formula; symmetry; case; theory; E_surf [J/m²]
beta-Ga2O3; -; (001)-oriented surface, 11.3 Å thin film; r2SCAN; 1.32
alpha-LiAlO2; R-3m; (11-20) surface, 9.8 Å film; PBEsol; 2.20